Q: What does r2SCAN+rVV10 give for the reaction Ta(NMe2)5 → Ta(NMe2)4* + NMe2* (dissociative adsorption) on clean monoclinic HfO2(-111) (1.31 nm² slab cell)?
A: The Ta-O bond length of the newly formed bond in the product is 1.98 Å and the N-Hf bond length of the newly formed bond in the product is 2.10 Å.

Q: What does LAK on r2SCAN geometries give for an O atom (bonded to 2 Ga and 1 Zn; 2.94 Å from the defect) at an O vacancy holding one H (charge +1; as H on metal; the missing O was bonded to 3 Ga; nearest metals Ga at 1.8 Å, Ga at 2.1 Å, Ga at 2.9 Å, Ga at 3.1 Å and Ga at 3.7 Å) in amorphous oxide of Ga and Zn in the atomic ratio 5:1 (remark: such values missed their lab check; a learned potential made the glass; includes a lasting rearrangement of the glass)?
A: The nuclear quadrupole coupling constant C_Q of ¹⁷O is 5.21 MHz.

Q: What does r2SCAN on HSE06 geometries give for F on O's site next to N on O's site in cubic Y2O3 in Ia-3 (charge -1, spin 1/2, about C1 symmetry, nucleus: F with 4 Y at 2.30 to 2.46 Å, part of the defect, 2.32 Å from the atom with the most spin) (remark: this charge is never the stable one)?
A: The ∫(ρ↑ − ρ↓) dV over the atom's Voronoi cell is 0.091 electrons.

Q: What does PBEsol on HSE06 geometries give for Re at the Si position in quartz (SiO2) in P3_221, trigonal (charge +2, spin 1/2, about C2 symmetry, nucleus: Si with 4 O at 1.58 to 1.72 Å, 3.27 Å from the atom with the most spin, mean of 2 alike)?
A: The ∫(ρ↑ − ρ↓) dV over the atom's Voronoi cell is 0.005 electrons.

Task: estimate the r2SCAN+rVV10 result for the reaction Ti-O + H2S → Ti-SH + H-O of one molecule with one Ti-O bond in amorphous TiO2 (at one 1.96 Å bond picked as typical, with the attacked Ti bonded to 6 O, and the leaving O to 3 Ti at angles of 99° and 102° to the bond, with the molecule beside it, before it reacts) (remark: a learned potential made the glass; other bonds change too).
Answer: Bader charge on the attacked Ti atom 2.27 e, Bader charge q(O) of the leaving atom -1.12 e, Bader effective charge of the S atom originating from the molecule 0.11 e and QTAIM charge of the transferred H atom 0.04 e

Task: estimate the PBEsol on rescaled r2SCAN geometries result for a freestanding 3.07-nm-thick (100)-oriented thin film of CoSi in P2_13, cubic (56-atomic-layer slab, Co/Si termination on both sides, each cleaved 1.32 Å above the next Co/Si layer, in-plane current along the less conductive <100> direction at 300 K) (remark: not checked against measurements; functionals differ widely on its moments).
Answer: Sharvin conductance per width GSh/W at a Fermi-level offset of -0.2 eV 9.98 G₀/nm, Sharvin conductance per width GSh/W at a Fermi-level offset of -0.1 eV 6.37 G₀/nm, Sharvin conductance per width GSh/W at a Fermi-level offset of +0.1 eV 6.69 G₀/nm and Sharvin conductance per width GSh/W at a Fermi-level offset of +0.2 eV 8.32 G₀/nm

Task: estimate the HSE06 on r2SCAN geometries result for an O atom (bonded to 1 In, 1 Ga and 1 Zn; to 2 In and 2 Zn without the defect; 2.77 Å from the defect) at interstitial H (charge -1; as a hydroxyl; nearest metals Zn at 2.4 Å, Ga at 2.4 Å, In at 2.7 Å, Zn at 2.8 Å and Zn at 2.8 Å) in amorphous In-Ga-Zn oxide (In:Ga:Zn = 1:3:2) (remark: such values missed their lab check; a learned potential made the glass; metals trap two of the electrons, and in HSE06 such forms are almost never as stable as charge +1).
Answer: nuclear quadrupole coupling constant C_Q of ¹⁷O 4.25 MHz

Q: What does optB88-vdW//rev-vdW-DF2 give for the surface reaction HCHO(ads) → CH2(ads) + O(ads) on Cp-covered Ir(111) (1.9 Cp nm⁻²) (simulation cell of 1.61 nm² in the surface plane) (remark: the same calculation in rev-vdW-DF2 missed its lab check on clean surfaces' barriers; the layer has a lower arrangement that the search missed; any barrier to entering the layer is left out)?
A: The transition-state energy referenced to the vapor-phase reactant is -0.02 eV.

Task: estimate the transition-state theory on RPBE with PBEsol's prefactor result for an adsorbed Nb monomer at a type-B step (triangular microfacet) on Ti(0001) (remark: the same calculation in r2SCAN+rVV10 missed its lab check on barriers; the adatom is metastable, as it's lower once it enters or rearranges the surface; only a scale, as the barrier is under 3 kT).
Answer: Γ_hop per path on the terrace at 25 °C 2.9e+11 s⁻¹, Γ_hop per path on the terrace at 100 °C 4.4e+11 s⁻¹, Γ_hop per path on the terrace at 250 °C 7.3e+11 s⁻¹ and Γ_hop per path on the terrace at 400 °C 9.6e+11 s⁻¹

Task: estimate the r2SCAN on r2SCAN+rVV10 geometries result for a surface N atom (bonded to 4 Ta, and to Si of the adsorbate; 0.2 Å above the adsorbate-free surface's top heavy atom) beside intact adsorbed trisilylamine on bare cubic TaN(100), distorted (coverage 0.65 per nm²) (remark: the thin slab distorts; the surface is metastable, as it has a lower form; at best metastable, as a reacted form is lower; a bond of the surface opens).
Answer: Q_Bader of N (ground state) -1.85 e and final-state Bader charge of N, including the core-hole charge -1.54 e

Q: What does r2SCAN+rVV10//rev-vdW-DF2 give for the reaction MoH2Cp2* → MoHCp2* + H* on Mo(110) precovered with 1.1 (Cp) per nm² (simulation cell of 1.75 nm² in the surface plane) (remark: the same calculation in rev-vdW-DF2 missed its lab check on clean surfaces' barriers; an adsorbate's ring lies on the surface, and has nearly left its metal; it may split as it lands)?
A: The barrier height from the adsorbed reactant to the transition state is 0.15 eV.

Q: What does r2SCAN on r2SCAN+rVV10 geometries give for one H2O molecule in vitreous GeSe (at one cell's bottleneck, in a ring of 8 Ge and 6 Se atoms, centred 2.29 Å from the nearest atom of the undisturbed glass, closest contact O to Ge 2.09 Å) (remark: not checked against measurements; a learned potential made the glass; a lower path may be missing)?
A: The bottleneck energy of the easiest permeation path through the glass, relative to the permeant in vacuum is 0.72 eV and the energy barrier for diffusion along the easiest path through the glass (highest point minus lowest-energy site) is 1.06 eV.

Task: estimate the rev-vdW-DF2//r2SCAN+rVV10 result for the removal of one surface atom as SiBr2(g) on initially bare Si(111)-(2×2) adatom–rest-atom surface after adsorption of 7.8 HBr per nm² (lateral cell area of 1.53 nm²) (remark: not checked against measurements; a rebuilt layer, which a real surface needn't reach; an upper bound).
Answer: ΔE_rem (minimum over sites found, any ligands supplied by the surface) 1.26 eV

Task: estimate the r2SCAN on HSE06 geometries result for the complex formed by P at the Si position and a Si vacancy in beta-SiC (3C polytype, charge -1, spin 1, about Cs symmetry, nucleus: Si with 4 C at 1.82 to 1.91 Å, 3.67 Å from the atom with the most spin) (remark: the isotropic part lacks core polarization).
Answer: Si-29 contact hyperfine constant 12.2 MHz and A_dip(²⁹Si) (A∥ = A_iso + 2A_dip) 0.10 MHz

Task: estimate the rev-vdW-DF2 result for the SiH2OC(CH3)(CHC(CH3)(O)) adsorbate on Rh(100) (remark: some starts fell apart, so it may be short-lived).
Answer: intramolecular Si–H bond length of the adsorbed species 1.50 Å

Q: What does r2SCAN-D4/SMD//B3LYP-D4 give for aqueous-phase Si–N bond scission via acidic hydrolysis with H3O⁺ at the SiF2-NH site of a SiF2NH(SiH2NH) ring cluster representing silicon nitride (3 extra explicit H2O, [etchant] = 1 M, direct route, no adduct) (remark: this method missed its lab check; the change with temperature is unreliable; rough, as its top isn't a saddle; ωB97M-V's Si-N barriers are far below those from measured etch rates)?
A: The common logarithm of the transition-state theory (TST) rate per bond per second in 1 molar etchant at 80 °C is 5.4 and the common logarithm of the transition-state theory (TST) rate per bond per second in 1 molar etchant at 160 °C is 5.3.

Q: What does HSE06 ΔSCF on r2SCAN geometries give for an O atom (of a hydroxyl; neighbours In at 2.28 Å (which has 6 O), In at 2.36 Å (6 O), In at 2.53 Å (4 O); H at 0.995 Å; 0.99 Å from the defect) at interstitial H (charge -1; as a hydroxyl; nearest metals In at 2.4 Å, In at 2.7 Å, In at 2.7 Å, In at 2.8 Å and Zn at 2.8 Å) in amorphous oxide of In and Zn in the atomic ratio 2:1 (remark: a learned potential made the glass; the structure isn't a minimum in HSE06; it may ionize in a larger cell; metals trap two of the electrons, and in HSE06 such forms are almost never as stable as charge +1; without the cell's charged background, about 0.2 eV higher per unit of positive charge)?
A: The O 1s binding energy relative to the average for oxygen in the defect-free film is 0.51 eV.

Q: What does r2SCAN+rVV10 give for a shorted capacitor of polar (Pca21) Hf0.5Zr0.5O2 (001) on Ti-ended TiN(111) and under RuAl(110) (8 cation planes thick, ordered alloy, rock-salt TiN and CsCl-type RuAl strained to fit the film, abrupt single-domain model, polarization counted from cubic fluorite, polarized away from the top interface, planes counted from the interface that the polarization points away from) (remark: not checked against measurements; the film became distorted at an interface)?
A: The out-of-plane polar off-centering of cations relative to anions in cation plane 2 is 0.23 Å, the out-of-plane polar off-centering of cations relative to anions in cation plane 3 is 0.24 Å, the out-of-plane polar off-centering of cations relative to anions in cation plane 4 is 0.24 Å, the out-of-plane polar off-centering of cations relative to anions in cation plane 5 is 0.24 Å, the out-of-plane polar off-centering of cations relative to anions in cation plane 6 is 0.24 Å and the out-of-plane polar off-centering of cations relative to anions in cation plane 7 is 0.16 Å.

Task: estimate the DD-r2SCAN result for the complex formed by a Ga vacancy and H at an interstitial site in GaAs (most favourable atomic arrangement for each defect charge) (remark: the spin is unsure).
Answer: trap level Et − Ev (-/0) 0.26 eV, shift per unit pressure of the (0/-1) defect level measured from the valence band edge, ET − EV -8 meV/GPa and pressure derivative of the (0/-1) level depth below the conduction-band minimum 121 meV/GPa

Q: What does DD-PBE0 give for diffusion of the O self-interstitial along the Σ13 (510)[001] symmetric tilt grain boundary in rock-salt MgO (charge 0) (remark: the same calculation in r2SCAN missed its lab check; not relaxed in its magnetic state)?
A: The ΔE_seg (reference: same defect in bulk MgO, negative = segregation favored) is -2.18 eV.

Task: estimate the binary-encounter-Bethe (BEB) theory on G0W0 levels//ωB97X-D3(BJ) result for gaseous Si(nPr)(OMe)2 (name: dimethoxo(propyl)silicon) (remark: this method missed its lab check).
Answer: peak value of the total electron ionisation cross-section Q_ion 21.8 Å²

Q: What does DD-r2SCAN give for P at the Si position in sinoite (Si2N2O) (N↑ − N↓ equivalent to 1 μB at q = -2 and 0 μB at q = -3, higher-lying local minimum at q = -2) (remark: it has rearranged away from the named sites; one charge is never the lowest (negative U); such values missed their lab check)?
A: The Franck–Condon relaxation energy in charge state -2 after a vertical transition from charge state -3 is 1.01 eV, the Huang–Rhys factor on the q = -2 potential energy surface, starting from the q = -3 structure is 22, the effective phonon energy ħΩ in charge state -2, along the -2/-3 configuration coordinate is 38 meV, the Franck–Condon relaxation energy in charge state -3 after a vertical transition from charge state -2 is 1.07 eV, the Huang–Rhys factor on the q = -3 potential energy surface, starting from the q = -2 structure is 22 and the effective phonon energy ħΩ in charge state -3, along the -2/-3 configuration coordinate is 42 meV.

Task: estimate the r2SCAN ΔSCF result for an O atom (neighbours Ga at 1.88 Å (which has 4 O), Zn at 1.91 Å (4 O), Zn at 1.94 Å (4 O), Zn at 2.35 Å (4 O); 2.41 Å from the defect) at interstitial H (charge -1; as H on metal; nearest metals Zn at 1.7 Å, Ga at 1.8 Å, Zn at 2.6 Å, Ga at 2.7 Å and Zn at 2.7 Å) in amorphous oxide of Ga and Zn in the atomic ratio 1:1 (remark: not checked against measurements; a learned potential made the glass; usually not the lowest form at this charge; without the cell's charged background, about 0.2 eV higher per unit of positive charge).
Answer: O 1s binding energy relative to the average for oxygen in the defect-free film -0.52 eV

Q: What does HSE06 hybrid DFT give for Mn at an interstitial site in c-BP (remark: a lower state may be missing; this method missed its lab check on levels)?
A: The zero-phonon energy for hole capture at a centre of charge 0 is 1.00 eV, the lattice relaxation energy for hole capture by the 0 charge state is 0.07 eV, the emission peak energy for radiative hole capture in charge state 0 is 0.93 eV and the photoluminescence linewidth at 300 K for recombination of a valence-band hole with the defect in charge state 0 is 0.14 eV.

Q: What does DFT (PBEsol) give for adsorbed atomic F on the (111) surface of Al in Fm-3m (unreconstructed, with the B step (close-packed, with a triangular microfacet), on the vicinal (332) surface with terraces 13.1 Å wide, one F per 8.5 Å of step, with F at the step, bonded to 2 Al of the step's edge)?
A: The height h above the ideal (unrelaxed) step edge is 0.96 Å, the lateral offset from the unrelaxed step edge toward the lower terrace is 0.55 Å and the shortest F-Al interatomic distance is 1.91 Å.

Q: What does HSE06 hybrid DFT give for the complex formed by Be at the B position and a B vacancy in zinc-blende BN (most favourable atomic arrangement for each defect charge) (remark: the pair may not be bound; not checked against measurements)?
A: The defect relaxation volume in charge state -2 at EF = E_VBM is 4.8 Å^3, the charge-state -2 relaxation volume, Fermi level pinned to the conduction band edge is 3.7 Å^3, the lower bound over defect orientations of the formation energy change per unit tensile biaxial strain in the (001) plane, charge -2, Fermi level at VBM is -234 meV/%, the (dE_f/dε_∥)_max over orientations, (001) biaxial strain, tension positive, q = -2, EF = E_VBM is -137 meV/%, the strain derivative of the defect formation energy for uniaxial stress along [110] (tensile strain positive), charge state -2, EF at the VBM, minimum over defect orientations is -159 meV/% and the strain coefficient of the formation energy (tension positive) for uniaxial loading along [110] with free lateral relaxation, most positive over orientations, charge -2, Fermi level at EV is -52 meV/%.

Task: estimate the r2SCAN molecular dynamics result for the recoil ejection of CuI from the surface of clean Cu(111) + 1.5 I/nm² (5.343 eV outward recoil normal to the surface applied to all of CuI including shared ligands, one trajectory, 9 Cu-Cu and 2 I-Cu bonds to the surface, Cu 2.22 Å below the highest atom, A = 0.66 nm², T = 0 K).
Answer: atomic-sphere magnetic moment of the CuI group at t = 248.76 fs 0.00 μ_B and atomic-sphere magnetic moment of the CuI group at t = 337.05 fs 0.00 μ_B

Q: What does LAK on r2SCAN geometries give for an In atom (bonded to 5 O; to 6 O without the defect; 2.54 Å from the defect) at an O vacancy (charge +2; the missing O was bonded to 2 In and 1 Zn; nearest metals Zn at 2.3 Å, In at 2.5 Å, In at 2.9 Å, Zn at 3.2 Å and In at 3.2 Å) in amorphous oxide of In and Zn in the atomic ratio 5:1 (remark: such values missed their lab check, which had only other elements; a learned potential made the glass; the sign means little, as η is near 1)?
A: The ¹¹⁵In NQCC (C_Q) is -229 MHz.

Q: What does r2SCAN+rVV10 give for the etch step (*Ge)2GeBr2 + Br(g) → (*Ge)GeBr3 + *Ge• (Br• breaking the Ge-Ge back bond; once the site has reacted with 1 HBr) on Ge(100)-(2×1), with one H on each dimer atom (1.28 nm² cell) (remark: its electronic state is in doubt; the saddle covers only part of the step)?
A: The germanium-bromine distance in the transition-state geometry, for the bond that forms is 3.17 Å, the Ge-Ge distance at the transition state, a bond that the reaction breaks is 2.49 Å and the lower bound on the imaginary frequency of the first-order saddle point is 39 cm^-1.

Q: What does r2SCAN meta-GGA give for Te at the O position in bixbyite In2O3 in Ia-3, cubic (N↑ − N↓ equivalent to 1 μB at q = +3 and 0 μB at q = +2, higher-lying local minimum at q = +2) (remark: it has rearranged away from the named sites; one charge is never the lowest (negative U); from an extrapolated curve; such values missed their lab check)?
A: The Franck–Condon relaxation energy in charge state +2 after a vertical transition from charge state +3 is 0.72 eV and the Huang–Rhys factor on the q = +2 potential energy surface, starting from the q = +3 structure is 32.

Q: What does PBEsol ΔSCF on HSE06 geometries give for an O atom (bonded to 2 Si at 1.61 to 1.65 Å with an angle of 143°; 4.2 Å from the defect's centre; 0.6 Å into the amorphous SiO2 from the Si0.75Ge0.25/SiO2 interface at the channel's upper face) at a Si vacancy with added H (charge -1; 2.6 Å into the Si0.75Ge0.25 from the Si0.75Ge0.25/SiO2 interface at the channel's upper face) in a stack of HfO2/SiO2/Si0.75Ge0.25(001) (channel strained to Si) (remark: atoms' shifts narrowly missed their lab check; one small model of the interface; the alloy is an ordered stand-in)?
A: The O 1s binding energy shift with respect to the same atom without the defect is -0.17 eV, the initial-state part of the defect-induced O 1s BE shift (same atom, with vs. without the defect) is -0.06 eV and the final-state relaxation contribution to the O 1s BE shift vs. the same atom with no defect is -0.11 eV.

Q: What does transition-state theory on rev-vdW-DF2 give for a single platinum adatom on a bare RuAl(110) surface (remark: the same calculation in r2SCAN+rVV10 missed its lab check on barriers)?
A: The single-path hopping rate in the most favourable direction at 25 °C is 1800 s⁻¹, the single-path hopping rate in the most favourable direction at 100 °C is 120000 s⁻¹, the single-path hopping rate in the most favourable direction at 250 °C is 1.4e+07 s⁻¹ and the single-path hopping rate in the most favourable direction at 400 °C is 1.9e+08 s⁻¹.